Calculated properties

a-InGaZnO (In:Ga:Zn = 3:1:2), In atom (neighbours O at 2.12, 2.16, 2.19, 2.19, 2.32 and 2.37 Å; nearest metal Zn at 2.97 Å; 5.64 Å from the defect) at an O vacancy (charge +1; the missing O was bonded to 1 In, 1 Ga and 2 Zn; nearest metals Ga at 1.9 Å, Zn at 2.0 Å, Zn at 2.4 Å, In at 2.6 Å and In at 3.4 Å)
functional: DFT-r2SCAN
remark: a learned potential made the glass; this form is never the stable one in HSE06
local s spin magnetization inside the PAW sphere: 0.002 electrons
np↑ − np↓ within the atomic PAW sphere: 0.001 electrons
spin-up minus spin-down d occupation in the atom's PAW sphere: 0.001 electrons

a-InGaZnO (In:Ga:Zn = 1:3:2), O atom (neighbours Ga at 1.78 Å (which has 3 O), Zn at 1.96 Å (5 O), Zn at 2.03 Å (4 O); 3.0 Å from the defect) at an O vacancy (charge +1; the missing O was bonded to 1 In and 3 Ga; nearest metals Ga at 1.6 Å, Ga at 1.8 Å, Ga at 2.3 Å, In at 2.4 Å and Ga at 3.2 Å)
functional: LAK on r²SCAN geometries
remark: a learned potential made the glass; this form is never the stable one in HSE06
local s spin magnetization inside the PAW sphere: 0.004 electrons
np↑ − np↓ within the atomic PAW sphere: 0.097 electrons

amorphous Ga2O3, Ga atom (neighbours O at 1.91, 1.92, 1.94, 2.04 and 2.10 Å; nearest metal Ga at 2.98 Å; 4.47 Å from the defect) at an O vacancy (charge +1; the missing O was bonded to 3 Ga; nearest metals Ga at 1.7 Å, Ga at 2.0 Å, Ga at 2.8 Å, Ga at 3.1 Å and Ga at 3.4 Å)
functional: DFT-r2SCAN
remark: a learned potential made the glass; it may ionize in a larger cell; this form is never the stable one in HSE06
local s spin magnetization inside the PAW sphere: 0.025 electrons
np↑ − np↓ within the atomic PAW sphere: 0.014 electrons
spin-up minus spin-down d occupation in the atom's PAW sphere: 0.001 electrons

a-InGaZnO (In:Ga:Zn = 4:2:3), In atom (neighbours O at 2.02, 2.10, 2.16, 2.18 and 2.20 Å; nearest metal Ga at 3.04 Å; 3.14 Å from the defect) at interstitial H (charge 0; as H on metal; nearest metals Zn at 1.8 Å, Ga at 2.6 Å, Zn at 2.8 Å, In at 2.8 Å and In at 3.1 Å)
functional: LAK on r²SCAN geometries
remark: a learned potential made the glass; the structure isn't a minimum in HSE06; this form is never the stable one in HSE06
local s spin magnetization inside the PAW sphere: -0.001 electrons
np↑ − np↓ within the atomic PAW sphere: -0.002 electrons
spin-up minus spin-down d occupation in the atom's PAW sphere: 0.000 electrons

a-InGaZnO (In:Ga:Zn = 2:1:1), In atom (neighbours O at 2.07, 2.09, 2.15, 2.25, 2.40 and 2.47 Å; nearest metal Zn at 3.03 Å; 4.48 Å from the defect) at an O vacancy (charge +1; the missing O was bonded to 3 In and 1 Zn; nearest metals In at 1.4 Å, In at 2.5 Å, In at 2.6 Å, Zn at 2.6 Å and Zn at 3.6 Å)
functional: HSE06 on r²SCAN geometries
remark: a learned potential made the glass; it may ionize in a larger cell; this form is never the stable one in HSE06
local s spin magnetization inside the PAW sphere: 0.006 electrons
np↑ − np↓ within the atomic PAW sphere: 0.003 electrons
spin-up minus spin-down d occupation in the atom's PAW sphere: 0.001 electrons

amorphous In-Zn oxide (In:Zn = 1:3), In atom (neighbours O at 2.02, 2.08, 2.10 and 2.12 Å; nearest metal Zn at 2.88 Å; 2.63 Å from the defect) at an O vacancy (charge +1; the missing O was bonded to 1 In and 3 Zn; nearest metals Zn at 1.9 Å, Zn at 1.9 Å, Zn at 2.5 Å, In at 2.6 Å and In at 3.3 Å)
functional: DFT-r2SCAN
remark: a learned potential made the glass; it may ionize in a larger cell; this form is never the stable one in HSE06
local s spin magnetization inside the PAW sphere: 0.003 electrons
np↑ − np↓ within the atomic PAW sphere: -0.002 electrons
spin-up minus spin-down d occupation in the atom's PAW sphere: 0.001 electrons

a-InGaZnO (In:Ga:Zn = 1:1:2), O atom (neighbours Zn at 1.93 Å (which has 3 O), Zn at 1.97 Å (4 O), Zn at 1.98 Å (3 O), Zn at 2.07 Å (4 O); 6.03 Å from the defect) at an O vacancy holding one H (charge 0; as H on metal; the missing O was bonded to 1 In, 1 Ga and 2 Zn; nearest metals Zn at 1.9 Å, Ga at 2.0 Å, In at 2.1 Å, Zn at 2.3 Å and Zn at 3.4 Å)
functional: DFT-r2SCAN
remark: a learned potential made the glass; it may ionize in a larger cell; this form is never the stable one in HSE06
local s spin magnetization inside the PAW sphere: 0.006 electrons
np↑ − np↓ within the atomic PAW sphere: 0.039 electrons

amorphous Ga-Zn-O with Ga:Zn = 1:1, Ga atom (neighbours O at 1.82, 1.83 and 1.92 Å; nearest metal Ga at 3.11 Å; 1.88 Å from the defect) with the most spin in its sphere at an O vacancy (charge +1; the missing O was bonded to 2 Ga and 1 Zn; nearest metals Ga at 1.9 Å, Ga at 1.9 Å, Ga at 3.5 Å, Ga at 3.6 Å and Zn at 3.6 Å)
functional: HSE06 on r²SCAN geometries
remark: a learned potential made the glass; the structure isn't a minimum in HSE06; this form is never the stable one in HSE06
local s spin magnetization inside the PAW sphere: 0.083 electrons
np↑ − np↓ within the atomic PAW sphere: 0.099 electrons
spin-up minus spin-down d occupation in the atom's PAW sphere: 0.010 electrons

amorphous In-Ga-O with In:Ga = 3:1, Ga atom (neighbours O at 1.83, 1.89, 1.89 and 2.06 Å; nearest metal In at 2.96 Å; 1.69 Å from the defect) at an O vacancy (charge +1; the missing O was bonded to 3 In and 1 Ga; nearest metals Ga at 1.7 Å, In at 1.9 Å, In at 2.4 Å, In at 3.2 Å and Ga at 3.4 Å)
functional: DFT-r2SCAN
remark: a learned potential made the glass; it may ionize in a larger cell; this form is never the stable one in HSE06
local s spin magnetization inside the PAW sphere: 0.041 electrons
np↑ − np↓ within the atomic PAW sphere: 0.046 electrons
spin-up minus spin-down d occupation in the atom's PAW sphere: 0.010 electrons

amorphous InGaZnO4, In atom (neighbours O at 2.14, 2.17, 2.18, 2.22, 2.28 and 2.36 Å; nearest metal Zn at 3.12 Å; 5.7 Å from the defect) at an O vacancy (charge +1; the missing O was bonded to 3 In and 1 Ga; nearest metals In at 2.0 Å, In at 2.1 Å, In at 2.4 Å, Ga at 2.4 Å and Ga at 2.9 Å)
functional: HSE06 on r²SCAN geometries
remark: a learned potential made the glass; this form is never the stable one in HSE06
local s spin magnetization inside the PAW sphere: 0.003 electrons
np↑ − np↓ within the atomic PAW sphere: 0.002 electrons
spin-up minus spin-down d occupation in the atom's PAW sphere: 0.001 electrons

amorphous Ga-Zn oxide (Ga:Zn = 1:5), Zn atom (neighbours O at 1.91, 1.96, 2.01 and 2.17 Å; nearest metal Zn at 2.94 Å; 3.06 Å from the defect) at interstitial H (charge 0; as H on metal; nearest metals Zn at 1.7 Å, Zn at 1.8 Å, Zn at 3.1 Å, Zn at 3.3 Å and Ga at 3.3 Å)
functional: HSE06 on r²SCAN geometries
remark: a learned potential made the glass; the structure isn't a minimum in HSE06; this form is never the stable one in HSE06
local s spin magnetization inside the PAW sphere: -0.002 electrons
np↑ − np↓ within the atomic PAW sphere: -0.002 electrons
spin-up minus spin-down d occupation in the atom's PAW sphere: 0.004 electrons

a-InGaZnO (In:Ga:Zn = 1:3:6), Ga atom (neighbours O at 1.85, 1.86 and 1.90 Å; nearest metal Zn at 3.08 Å; 2.06 Å from the defect) with the most spin in its sphere at an O vacancy (charge +1; the missing O was bonded to 1 In, 1 Ga and 1 Zn; nearest metals Ga at 2.1 Å, In at 2.1 Å, Zn at 2.5 Å, Zn at 3.2 Å and Ga at 3.4 Å)
functional: HSE06 on r²SCAN geometries
remark: a learned potential made the glass; this form is never the stable one in HSE06
local s spin magnetization inside the PAW sphere: 0.132 electrons
np↑ − np↓ within the atomic PAW sphere: 0.108 electrons
spin-up minus spin-down d occupation in the atom's PAW sphere: 0.004 electrons

a-InGaZnO (In:Ga:Zn = 2:1:3), In atom (neighbours O at 2.02, 2.06, 2.08, 2.12 and 2.65 Å; nearest metal Zn at 2.88 Å; 4.08 Å from the defect) at an O vacancy (charge +1; the missing O was bonded to 3 In and 1 Zn; nearest metals Zn at 1.9 Å, In at 2.1 Å, In at 2.6 Å, In at 2.6 Å and In at 3.2 Å)
functional: DFT-r2SCAN
remark: a learned potential made the glass; it may ionize in a larger cell; this form is never the stable one in HSE06
local s spin magnetization inside the PAW sphere: 0.001 electrons
np↑ − np↓ within the atomic PAW sphere: 0.001 electrons
spin-up minus spin-down d occupation in the atom's PAW sphere: 0.000 electrons

amorphous In-Ga-Zn oxide (In:Ga:Zn = 4:1:1), H atom (neighbours In at 2.20 Å (which has 6 O); nearest O at 2.30 and 2.39 Å) with the most spin in its sphere at interstitial H (charge 0; as H on metal; nearest metals In at 2.2 Å, In at 2.6 Å, Ga at 2.6 Å, In at 2.7 Å and In at 3.0 Å)
functional: HSE06 on r²SCAN geometries
remark: a learned potential made the glass; the structure isn't a minimum in HSE06; this form is never the stable one in HSE06
local s spin magnetization inside the PAW sphere: 0.302 electrons

a-InGaZnO (In:Ga:Zn = 3:1:1), O atom (neighbours Zn at 1.95 Å (which has 4 O), In at 2.04 Å (4 O), In at 2.11 Å (6 O); 3.3 Å from the defect) at an O vacancy (charge +1; the missing O was bonded to 2 In and 1 Ga; nearest metals Ga at 1.8 Å, In at 2.0 Å, In at 2.9 Å, In at 3.3 Å and Zn at 3.3 Å)
functional: DFT-r2SCAN
remark: a learned potential made the glass; this form is never the stable one in HSE06
local s spin magnetization inside the PAW sphere: 0.004 electrons
np↑ − np↓ within the atomic PAW sphere: 0.041 electrons

a-InGaZnO (In:Ga:Zn = 2:1:2), H atom (neighbours Zn at 1.68 Å (which has 4 O), Ga at 1.99 Å (4 O); nearest O at 2.15 and 2.41 Å) with the most spin in its sphere at interstitial H (charge 0; as H on metal; nearest metals Zn at 1.7 Å, Ga at 2.0 Å, In at 2.9 Å, In at 3.0 Å and Ga at 3.2 Å)
functional: LAK on r²SCAN geometries
remark: a learned potential made the glass; the structure isn't a minimum in HSE06; this form is never the stable one in HSE06
local s spin magnetization inside the PAW sphere: 0.197 electrons

amorphous In-Zn-O with In:Zn = 1:2, H atom (neighbours Zn at 1.74 Å (which has 4 O), Zn at 1.79 Å (4 O), In at 2.30 Å (6 O); nearest O at 2.24 and 2.36 Å) with the most spin in its sphere at interstitial H (charge 0; as H on metal; nearest metals Zn at 1.7 Å, Zn at 1.8 Å, In at 2.3 Å, In at 2.7 Å and Zn at 3.5 Å)
functional: LAK on r²SCAN geometries
remark: a learned potential made the glass; this form is never the stable one in HSE06
local s spin magnetization inside the PAW sphere: 0.197 electrons

a-InGaZnO (In:Ga:Zn = 1:2:1), O atom (neighbours Ga at 1.80 Å (which has 3 O), Zn at 1.94 Å (4 O), In at 2.17 Å (6 O); 2.84 Å from the defect) at an O vacancy (charge +1; the missing O was bonded to 3 Ga; nearest metals Ga at 1.8 Å, Ga at 1.8 Å, Ga at 2.4 Å, Ga at 3.3 Å and Zn at 3.4 Å)
functional: DFT-r2SCAN
remark: a learned potential made the glass; this form is never the stable one in HSE06
local s spin magnetization inside the PAW sphere: 0.005 electrons
np↑ − np↓ within the atomic PAW sphere: 0.068 electrons

amorphous In-Ga-O with In:Ga = 1:1, In atom (neighbours O at 2.09, 2.18, 2.19, 2.21, 2.22 and 2.42 Å; nearest metal Ga at 3.15 Å; 4.11 Å from the defect) at an O vacancy holding one H (charge 0; as H on metal; the missing O was bonded to 2 In and 1 Ga; nearest metals Ga at 1.8 Å, In at 2.3 Å, In at 2.6 Å, In at 3.7 Å and In at 3.7 Å)
functional: HSE06 on r²SCAN geometries
remark: a learned potential made the glass; it may ionize in a larger cell; this form is never the stable one in HSE06
local s spin magnetization inside the PAW sphere: 0.004 electrons
np↑ − np↓ within the atomic PAW sphere: 0.002 electrons
spin-up minus spin-down d occupation in the atom's PAW sphere: 0.000 electrons

amorphous Ga-Zn oxide (Ga:Zn = 5:1), O atom (neighbours Ga at 1.85 Å (which has 3 O), Ga at 1.91 Å (5 O), Zn at 1.95 Å (4 O); 2.86 Å from the defect) at an O vacancy (charge +1; the missing O was bonded to 3 Ga; nearest metals Ga at 1.7 Å, Ga at 1.8 Å, Ga at 2.3 Å, Ga at 3.4 Å and Ga at 3.4 Å)
functional: LAK on r²SCAN geometries
remark: a learned potential made the glass; this form is never the stable one in HSE06
local s spin magnetization inside the PAW sphere: 0.007 electrons
np↑ − np↓ within the atomic PAW sphere: 0.072 electrons

amorphous In-Ga-Zn oxide (In:Ga:Zn = 5:1:6), In atom (neighbours O at 2.07, 2.14, 2.19, 2.21, 2.22 and 2.42 Å; nearest metal Zn at 2.93 Å; 5.64 Å from the defect) at an O vacancy (charge +1; the missing O was bonded to 2 In and 2 Zn; nearest metals In at 2.0 Å, Zn at 2.1 Å, In at 2.2 Å, Zn at 2.6 Å and Ga at 3.6 Å)
functional: DFT-r2SCAN
remark: a learned potential made the glass; this form is never the stable one in HSE06
local s spin magnetization inside the PAW sphere: 0.001 electrons
np↑ − np↓ within the atomic PAW sphere: 0.001 electrons
spin-up minus spin-down d occupation in the atom's PAW sphere: 0.001 electrons

a-InGaZnO (In:Ga:Zn = 2:3:1), Zn atom (neighbours O at 1.93, 2.02, 2.04, 2.05 and 2.28 Å; nearest metal Ga at 2.67 Å; 5.21 Å from the defect) at an O vacancy holding one H (charge 0; as H on metal; the missing O was bonded to 1 In, 1 Ga and 1 Zn; nearest metals In at 1.9 Å, Zn at 2.1 Å, Ga at 2.3 Å, In at 3.3 Å and In at 3.4 Å)
functional: DFT-r2SCAN
remark: a learned potential made the glass; it may ionize in a larger cell; this form is never the stable one in HSE06
local s spin magnetization inside the PAW sphere: 0.003 electrons
np↑ − np↓ within the atomic PAW sphere: 0.003 electrons
spin-up minus spin-down d occupation in the atom's PAW sphere: 0.001 electrons

In₂O₃ in the amorphous phase, O atom (neighbours In at 2.10 Å (which has 4 O), In at 2.14 Å (6 O), In at 2.17 Å (5 O), In at 2.52 Å (6 O); 2.51 Å from the defect) at an O vacancy holding one H (charge 0; as H on metal; the missing O was bonded to 3 In; nearest metals In at 1.6 Å, In at 2.1 Å, In at 2.4 Å, In at 3.1 Å and In at 3.8 Å)
functional: DFT-r2SCAN
remark: a learned potential made the glass; this form is never the stable one in HSE06
local s spin magnetization inside the PAW sphere: 0.007 electrons
np↑ − np↓ within the atomic PAW sphere: 0.056 electrons

a-InGaZnO (In:Ga:Zn = 10:1:1), In atom (neighbours O at 1.97, 2.09, 2.10, 2.23 and 2.33 Å; nearest metal In at 3.13 Å; 2.97 Å from the defect) at interstitial H (charge 0; as H on metal; nearest metals Zn at 1.8 Å, In at 2.4 Å, Ga at 2.7 Å, In at 3.0 Å and Ga at 3.1 Å)
functional: LAK on r²SCAN geometries
remark: a learned potential made the glass; this form is never the stable one in HSE06
local s spin magnetization inside the PAW sphere: -0.001 electrons
np↑ − np↓ within the atomic PAW sphere: -0.002 electrons
spin-up minus spin-down d occupation in the atom's PAW sphere: -0.001 electrons

amorphous In-Zn oxide (In:Zn = 1:5), In atom (neighbours O at 2.11, 2.16, 2.17, 2.34, 2.35 and 2.43 Å; nearest metal Zn at 2.99 Å; 4.33 Å from the defect) at an O vacancy (charge +1; the missing O was bonded to 3 In; nearest metals In at 1.9 Å, In at 2.2 Å, In at 2.9 Å, Zn at 3.1 Å and Zn at 3.2 Å)
functional: HSE06 on r²SCAN geometries
remark: a learned potential made the glass; it may ionize in a larger cell; this form is never the stable one in HSE06
local s spin magnetization inside the PAW sphere: 0.003 electrons
np↑ − np↓ within the atomic PAW sphere: 0.001 electrons
spin-up minus spin-down d occupation in the atom's PAW sphere: 0.000 electrons

amorphous In-Ga oxide (In:Ga = 1:5), In atom (neighbours O at 2.08, 2.11, 2.11, 2.11 and 2.35 Å; nearest metal Ga at 3.17 Å; 2.85 Å from the defect) at an O vacancy holding two H (charge +1; as two H on metals; the missing O was bonded to 1 In and 3 Ga; nearest metals Ga at 2.1 Å, Ga at 2.3 Å, In at 2.3 Å, Ga at 2.9 Å and In at 3.6 Å)
functional: DFT-r2SCAN
remark: a learned potential made the glass; the structure isn't a minimum in HSE06; this form is never the stable one in HSE06
local s spin magnetization inside the PAW sphere: -0.002 electrons
np↑ − np↓ within the atomic PAW sphere: -0.002 electrons
spin-up minus spin-down d occupation in the atom's PAW sphere: -0.001 electrons

amorphous Ga-Zn-O with Ga:Zn = 1:2, Zn atom (neighbours O at 1.90, 1.91, 1.92 and 2.43 Å; nearest metal Ga at 2.96 Å; 4.39 Å from the defect) at an O vacancy (charge +1; the missing O was bonded to 3 Ga; nearest metals Ga at 1.6 Å, Ga at 1.9 Å, Ga at 2.4 Å, Zn at 3.5 Å and Zn at 3.7 Å)
functional: DFT-r2SCAN
remark: a learned potential made the glass; this form is never the stable one in HSE06
local s spin magnetization inside the PAW sphere: 0.002 electrons
np↑ − np↓ within the atomic PAW sphere: 0.002 electrons
spin-up minus spin-down d occupation in the atom's PAW sphere: 0.002 electrons

amorphous In-Ga-Zn oxide (In:Ga:Zn = 1:4:1), O atom (neighbours Ga at 1.82 Å (which has 4 O), Ga at 1.85 Å (3 O), Zn at 1.89 Å (4 O); 2.93 Å from the defect) at an O vacancy (charge +1; the missing O was bonded to 1 In and 2 Ga; nearest metals Ga at 1.7 Å, Ga at 2.2 Å, In at 2.5 Å, Ga at 3.1 Å and Ga at 3.4 Å)
functional: HSE06 on r²SCAN geometries
remark: a learned potential made the glass; this form is never the stable one in HSE06
local s spin magnetization inside the PAW sphere: 0.006 electrons
np↑ − np↓ within the atomic PAW sphere: 0.059 electrons

amorphous In-Ga-O with In:Ga = 1:2, O atom (neighbours Ga at 1.82 Å (which has 3 O), In at 2.13 Å (6 O), In at 2.13 Å (5 O); 2.86 Å from the defect) at an O vacancy (charge +1; the missing O was bonded to 2 In and 1 Ga; nearest metals Ga at 1.7 Å, In at 2.0 Å, In at 2.3 Å, Ga at 3.4 Å and Ga at 3.4 Å)
functional: HSE06 on r²SCAN geometries
remark: a learned potential made the glass; this form is never the stable one in HSE06
local s spin magnetization inside the PAW sphere: 0.006 electrons
np↑ − np↓ within the atomic PAW sphere: 0.053 electrons

amorphous In-Zn oxide (In:Zn = 5:1), In atom (neighbours O at 2.07, 2.11, 2.11, 2.18, 2.40 and 2.44 Å; nearest metal In at 3.12 Å; 4.98 Å from the defect) at an O vacancy holding one H (charge 0; as H on metal; the missing O was bonded to 3 In and 1 Zn; nearest metals Zn at 2.1 Å, In at 2.1 Å, In at 2.2 Å, In at 2.4 Å and In at 3.4 Å)
functional: HSE06 on r²SCAN geometries
remark: a learned potential made the glass; it may ionize in a larger cell; this form is never the stable one in HSE06
local s spin magnetization inside the PAW sphere: 0.002 electrons
np↑ − np↓ within the atomic PAW sphere: 0.001 electrons
spin-up minus spin-down d occupation in the atom's PAW sphere: 0.000 electrons